Simulation summary

When a (100) film of AgCu4Al2 (about 8 Å thick (on the ordered crystal's own axes), with Ir for the outermost Ag) is calculated with GGA-PBEsol, the DOS near E_F (about ±0.2 eV) is 0.403 states/eV per atom. When Hg3Zn3Se3STe2 [Cm, No. 8] is calculated with Stillinger-Weber (force field), the transverse sound velocity v_t of the polycrystalline aggregate is 1.857 km s⁻¹ and the Debye temperature Θ_D from the average sound velocity is 207.4 K. We ran DFT-LDA on La4Ag3Cu(110) [P4/mmm, No. 123] (5.2-Å-thick slab) and found that its calculated band gap is 0.00 eV. When Ir16NiPt [C2/m] is calculated with r²SCAN, the calculated band gap is 0.00 eV. When an iron dopant on a copper site (Fe_Cu) (next to 10 Cu and 2 In) in Cu7In [Fm-3m, No. 225] (1 of 28 replaced) is calculated with r²SCAN, the cell parameter a is 7.411 Å, the doped-site bond distance d_avg, averaged over the 12 nearest neighbours is 2.623 Å and the relative change in mean atomic volume is 0.237 %. We ran r²SCAN on Ge5Si4C(11-20) [R3m, No. 160] (7.6-Å-thick slab) and found that its mean distance to the closest neighbouring atom is 2.243 Å, its film thickness (nucleus to nucleus) is 6.785 Å and its minimum distance between any two atoms is 1.850 Å. We ran WC on LaScGa2 [Fm-3m, No. 225] and found that its DOS near E_F (about ±0.2 eV) is 0.540 states/eV per atom and its average Fermi velocity is 4.370 10⁵ m/s. We ran PET-OMAD-S (machine-learned potential) on ordered Mg0.4Cd0.6Te(100) [C2, No. 5] (20.4-Å-thick slab) and found that its specific surface energy is 0.52 J/m². When a neutral Ge vacancy in half-Heusler NbIrGe [F-43m] (48-atom cell, from the pure elements) is calculated with r2SCAN+D3(BJ), the formation energy is 5.27 eV. When a gallium dopant on a tin site (Ga_Sn) in Cu3Au-type Pt3Sn (1 of 8 replaced) is calculated with HSE, the energy of substitution is -0.22 eV. We ran r²SCAN on SrLaCo [Cmcm] and found that its cell volume per atom is 33.7 A^3/atom. We ran WC on Ni3Cu2Al [P-3] and found that its DOS near E_F (about ±0.4 eV) is 0.909 states/eV per atom. When O substituting for Cl (site 2 of 2) in Rb4AuICl2 [P2/m] (1 in 8) is calculated with r²SCAN, the energy of substitution is 3.18 eV. When Mg3Rh2Zn4(100) [C2/m, No. 12] (12.5-Å-thick slab) is calculated with BLYP (remark: doubtful: it includes the strain energy of another functional's geometry), the specific surface energy is 1.13 J/m². We ran r²SCAN on a gallium dopant on a tin site (Ga_Sn) in a sheet of Sn2HfF8 (1 of 8 replaced) (remark: doubtful) and found that its conduction band minimum below the vacuum level is 3.42 eV. We ran GGA-PBEsol on TiCo2Pt [P42/mmc, No. 131] and found that its cell parameter a is 3.669 Å and its cell length c is 7.378 Å. We ran GGA-PBEsol on a neutral N vacancy (next to 1 Cr, 4 Nb and 1 Ti) in Cr2Ti2NbN5 [I4mm] (50-atom cell, from the pure elements) (remark: not the ground state) and found that its formation energy is 1.57 eV. When ordered In0.2Ga0.8P(11-20) [R3m, No. 160] (3.9-Å-thick slab) is calculated with GGA-PBEsol, the IP is 5.57 eV. When an iron dopant on a cobalt site (Fe_Co) in Co2In3 [P-3m1, No. 164] (1 of 12 replaced) is calculated with GGA-PBEsol, the DOS near E_F (about ±0.4 eV) is 0.985 states/eV per atom, the spin polarization near the Fermi level is -30.97 % and the largest local magnetic moment (spin contribution) is 2.392 μ_B. We ran GGA-PBEsol on Sc4PdGa3 [P4/mmm, No. 123] and found that its compression modulus is 93 GPa. When ordered Hg0.6Zn0.4Te [I-4m2, No. 119] is calculated with Stillinger-Weber (force field), the single-crystal elastic constant C44 is 17.82 GPa, the Poisson's ratio ν_H in the Hill approximation is 0.343, the isotropic aggregate V_P is 3.062 km s⁻¹, the transverse sound velocity v_t of the polycrystalline aggregate is 1.495 km s⁻¹ and the Debye temperature Θ_D from the average sound velocity is 158.4 K. We ran HSE on La2Cu2Ga [Immm, No. 71] (remark: doubtful: it includes the strain energy of another functional's geometry) and found that its E_f is -0.35 eV atom⁻¹. We ran r²SCAN on LaRhNiSi2(100) [I-4m2, No. 119] (4.1-Å-thick slab) and found that its electron work function is 3.83 eV. When a neutral selenium self-interstitial (Se_i) in HfZr3S6Se2 [P1, No. 1] (cell size N_atoms = 24) is calculated with r2SCAN+D3(BJ), the largest displacement of a host atom is 1.173 Å. When SrAgIn2Sn [I4mm, No. 107] is calculated with PET-OMat-S (machine-learned potential), the E_f is -0.37 eV atom⁻¹. We ran r²SCAN on Ga2AlAsTe2S [Cm, No. 8] and found that its density ρ is 4.628 g cm⁻³, its mean distance to the closest neighbouring atom is 2.396 Å, its cell parameter a is 13.27 Å, its lattice parameter b is 4.087 Å, its cell length c is 7.081 Å and its interaxial angle β in the conventional cell is 98.84 deg. We ran SCAN on C40 NbSi2 [P6222] and found that its DOS near E_F (about ±0.4 eV) is 0.308 states/eV per atom. We ran DFT-LDA on AuAg5Zn6 [Cmmm, No. 65] and found that its DOS near E_F (about ±0.4 eV) is 0.239 states/eV per atom. When LiCdInSe3(010) [Cm, No. 8] (4.2-Å-thick slab) is calculated with r2SCAN+SOC (remark: doubtful: it includes the strain energy of another functional's geometry), the specific surface energy is 0.34 J/m². When VSnS2Se2 [Pm] is calculated with HSE06+D3(BJ), the DOS near E_F (about ±0.4 eV) is 0.232 states/eV per atom, the spin polarization near the Fermi level is 38.13 % and the largest local magnetic moment (spin contribution) is 1.667 μ_B. When Au2Cu(10-10) [P-62m, No. 189] (13.0-Å-thick slab) is calculated with HSE, the calculated band gap is 0.00 eV. When MgCdHg2Te4(11-20) [R3m, No. 160] (11.5-Å-thick slab) is calculated with rMS-RPBEl, the calculated smallest valence-to-conduction band gap at the same k-point is 1.023 eV.